Calculated properties

Q: What does DFT-r2SCAN give for CaTiIrAl (F-43m)?
A: The Poisson's ratio from the Hill-averaged bulk and shear moduli is 0.330, the polycrystalline P-wave velocity is 5.114 km/s, the polycrystalline transverse sound velocity is 2.574 km/s and the Debye temperature Θ<sub>D</sub> from the average sound velocity is 335.5 K.

Q: What does DFT-PBEsol give for Ag3 Li1 (Pm-3m)?
A: The Poisson's ratio from the Hill-averaged bulk and shear moduli is 0.341, the polycrystalline P-wave velocity is 3.837 km/s, the polycrystalline transverse sound velocity is 1.883 km/s and the Debye temperature Θ<sub>D</sub> from the average sound velocity is 250.3 K.

Q: What does DFT-r2SCAN give for A15 Zr3Sn (Pm-3n)?
A: The Poisson's ratio from the Hill-averaged bulk and shear moduli is 0.318, the polycrystalline P-wave velocity is 4.754 km/s, the polycrystalline transverse sound velocity is 2.455 km/s and the Debye temperature Θ<sub>D</sub> from the average sound velocity is 290.4 K.

Task: estimate the rev-vdW-DF2 result for Ga2Se2S (Cm) (on the lattice of Sb2Se2S).
Answer: Poisson's ratio from the Hill-averaged bulk and shear moduli 0.222

Q: What does optB86b-vdW give for Ge1 Li1 Lu1 Pt1 (F-43m) (lattice fixed to that of LiLuNiGe)?
A: The Poisson's ratio from the Hill-averaged bulk and shear moduli is 0.333, the polycrystalline P-wave velocity is 4.630 km/s, the polycrystalline transverse sound velocity is 2.316 km/s and the Debye temperature Θ<sub>D</sub> from the average sound velocity is 315.0 K.

Q: What does DFT-r2SCAN give for cubic diamond (C)?
A: The Poisson's ratio from the Hill-averaged bulk and shear moduli is 0.068, the Vickers hardness predicted by an empirical model is 82.52 GPa, the polycrystalline P-wave velocity is 18.29 km/s, the polycrystalline transverse sound velocity is 12.45 km/s and the Debye temperature Θ<sub>D</sub> from the average sound velocity is 2268 K.
When it is measured, the Poisson's ratio is 0.07 (diamond, 298 K), the Vickers hardness is 10000 kgf/mm² (diamond, natural), the longitudinal speed of sound is 18 km/s (diamond, 293 K), the transverse speed of sound is 12.304 km/s (cubic, 0 K) and the Debye temperature is 1860 K (diamond, 3-layer polytype, calorimetric, fitted where Cm = half of 3R).

Q: What does DFT-PBEsol give for S1 Sn1 Te1 (F-43m) (lattice fixed to that of ReSTe)?
A: The Poisson's ratio from the Hill-averaged bulk and shear moduli is 0.426, the polycrystalline P-wave velocity is 4.444 km/s, the polycrystalline transverse sound velocity is 1.595 km/s and the Debye temperature Θ<sub>D</sub> from the average sound velocity is 195.5 K.

Q: What does DFT-PBEsol give for La3 Ru1 Sn1 (Pm-3m)?
A: The Poisson's ratio from the Hill-averaged bulk and shear moduli is 0.295, the polycrystalline P-wave velocity is 3.765 km/s, the polycrystalline transverse sound velocity is 2.031 km/s and the Debye temperature Θ<sub>D</sub> from the average sound velocity is 215.1 K.